[HSE06 hybrid DFT] orthorhombic CrRuP in Pnma, orthorhombic: computed band gap = 0.31 eV
[HSE06 hybrid DFT] Be2PbGeSb4 in I-4: computed band gap = 0.00 eV
[r²SCAN's bands fitted to HSE06's (with spin-orbit coupling)] monoclinic AlWO4 in C2/m, monoclinic: band gap of the bands used, in HSE06 with spin-orbit coupling = 2.30 eV
[r2SCAN meta-GGA] Ga5P3Se3 in Pmm2: electronic permittivity by r2SCAN = 8.21
[r²SCAN+U] WMo2O6 in P42/mnm: density = 7.33 g/cm³, energy above competing phases = -13 meV/atom
[Boltzmann equation in r²SCAN] orthorhombic Ba5Al6O14 in Cmc21, orthorhombic: share of the lattice thermal conductivity that is tunnelling between modes at 300 K by the Boltzmann equation in r2SCAN = 17.54 %, ratio of the best direction's lattice thermal conductivity to the worst's at 300 K by the Boltzmann equation in r2SCAN = 1.37, lattice thermal conductivity in r2SCAN at 300 K in the worst direction = 2.54 W/(m K), mean width of the phonons, as a share of their frequency, at 300 K by the Boltzmann equation in r2SCAN = 1.68 %, mean lattice thermal conductivity at 300 K by the Boltzmann equation in r2SCAN = 2.98 W/(m K)
[r2SCAN meta-GGA] monoclinic Mn3Pd7 in C2/m, monoclinic, (0 1 0)-oriented surface: work function = 4.57 eV
[r²SCAN+rVV10, with independent particles] Sc3ZrCu2 in Fd-3m: film's extinction coefficient k at 248 nm = 2.17, film's refractive index n at 248 nm = 1.68
[r2SCAN meta-GGA] monoclinic Ra3TiTa4O15 in Pc, monoclinic: bulk modulus = 140 GPa
[r2SCAN meta-GGA] cubic Ti3GaC4 in Pm-3m, cubic: bulk modulus = 239 GPa
[rev-vdW-DF2] CdI2-type ZrTe2: volume = 29.8 Å³ per atom
[G₀W₀@r²SCAN] D022 TiAl3: lifetime of electrons at 2 eV by G0W0 = 7.1 fs, inelastic mean free path of electrons at 2 eV by G0W0 = 2.1 nm, inelastic mean free path of electrons at 5 eV by G0W0 = 1.2 nm, lifetime of holes at 2 eV by G0W0 = 5.3 fs, inelastic mean free path of holes at 2 eV by G0W0 = 4.2 nm
[r²SCAN+rVV10] orthorhombic NaIn2Ga in Pnma, orthorhombic, (0 1 2)-oriented surface: surface energy = 0.63 J/m²
[ensemble Monte Carlo (on r²SCAN's valleys corrected by HSE06)] cubic HgCd3Te4 in P-43m, cubic, bands: hse06, direction: fastest, kelvin: 300, field: 100, length: 50: maximum drift velocity of electrons = 1.42 10⁷ cm/s, fall of the electrons' velocity between the field of its maximum and twice that field = 23 %, mean velocity of electrons over their first 50 nm at 100 kV/cm = 4.75 10⁷ cm/s
[r2SCAN meta-GGA] Rh3Al2B2 in Cmmm: density = 8.00 g/cm³, energy above competing phases = 221 meV/atom, cohesive energy = 5.70 eV/atom, states at Fermi level = 0.38 per eV per atom
[r²SCAN+U] orthorhombic YMoO3 in Pnma, orthorhombic, (1 2 1)-oriented surface: surface energy = 1.59 J/m²